crystal  space group  method  remark  formation energy per atom [eV atom⁻¹]
HfRuCu4  F-43m  PET-OMat-S (machine-learned potential)  -  -0.13
HfNbMo2C4  Pmm2  HSE  -  -0.35
ordered Nb3Mo0.5W1.5  Amm2  HSE  -  -0.06
Ti2NbAl3  P-6m2  vdW-DF3-opt1  doubtful: it includes the strain energy of another functional's geometry  -0.23
HfIrGe  P-6m2  optB88-vdW  -  -0.71
ordered Hf0.5Zr0.5S0.75Se1.25  P3m1  LDA  doubtful: it includes the strain energy of another functional's geometry  -1.46
NbPdGe  I4mm  r²SCAN+SOC  -  -0.25
Ta2NbMo2Rh  I4/mmm  PET-MAD-S 1.6 (machine-learned potential)  -  -0.33
MgVO3  Cmcm  r²SCAN  -  -2.81
ordered HgS0.2Se0.2Te0.6  R3m  r²SCAN  -  -0.19
Sn3SeS  Cmcm  HSE  -  -0.11
Pb2Mg2SeSTe2  Pm  PET-MAD-S 1.6 (machine-learned potential)  -  -0.90
MgV2S4  C2/m  SevenNet-l3i5 (machine-learned potential)  -  -1.08
YCo2Ni2Sn  Cmmm  rVV10  -  -0.20
LiCa2NTe  P4/mmm  GGA-PBEsol  -  -1.16
Nd2Ni2Ga  Immm  SevenNet-l3i5 (machine-learned potential)  -  -0.49
OsTlCl6  R-3m  GGA-PBEsol  -  -0.64
Lu2Si2O7  C2/m  GGA-PBEsol  -  -3.30
In4Al3P6Sb  Cm  PET-MAD-S 1.6 (machine-learned potential)  -  -0.45
YRuIn5  P4/mmm  WC  -  -0.33
RbKHgP  P6_3mc  PET-OMat-S (machine-learned potential)  -  -0.14
RbMgRhCl6  P312  r²SCAN  -  -1.62
MgAs3P  Pc  GGA-PBEsol  -  -0.21
NaInSeTe  I212121  SevenNet-0 (machine-learned potential)  doubtful: it relaxed to a cell whose proportions differ from the given one's by over 8%  -0.72
Ni3In2Bi  P6/mmm  HSE  -  -0.12
CaPtCuSi2  I-4m2  HSE  -  -0.69
ScInCdAl  Pmmm  LDA  doubtful: it includes the strain energy of another functional's geometry  -0.39
In4Al2As3Sb3  P3m1  GGA-PBEsol  -  -0.15
Ti2PtCuAl2  P-6m2  r²SCAN+SOC  -  -0.64
NbV3S10  Pm  r²SCAN  doubtful: it includes the strain energy of another functional's geometry  -0.72
SrAg2Y  Fm-3m  PET-OMat-S (machine-learned potential)  -  -0.23
HfZr3C  Pm-3m  r²SCAN  -  -0.31